{"compound": "ordered Mg₀.₅Zn₀.₅S₀.₇₅Se₀.₂₅", "space_group": "P1", "system": "P1 order with 50% unlike pairs", "method": "B3LYP", "calculated band gap [eV]": 3.6}